We ran DFT-PBE on Bi₅Sb₃Te₃Se₃ (Cm) and found that its avg. distance from Bi to its 3 NNs is 3.038 Å and its avg. distance from Sb to its 3 NNs is 2.947 Å. When Bi₂Sb₂PO₄Cl (Cm) is calculated with DFT-PBE, the avg. distance from Bi to its 3 NNs is 2.458 Å and the avg. distance from Sb to its 3 NNs is 2.147 Å.